formula	symmetry	case	method	result
Ti3Se4(110) surface	C2/m	Se termination above Ti and Se	DFT-r2SCAN	surface energy 0.74 J/m2
YFeSi	P4/nmm	(001) surface, ending in Y over Si	DFT-r2SCAN	work function 2.83 eV
Ag2O3	Fdd2	(010) surface, ending in O over Ag	DFT-r2SCAN	empty surface states below conduction bottom 0.27 eV; tensile surface stress averaged over directions 1.2 N/m
roterbärite (BiCuPdSe3)	-	-	r2SCAN with HSE06 band edges	p type limit above valence band -0.06 eV; n type limit below conduction band -0.29 eV